Calculated properties

1. γ-molybdenum monocarbide (space group P-6m2, #187), Pb at the Mo position, 1 out of 18: GGA-PBEsol substitution energy E_sub 7.17 eV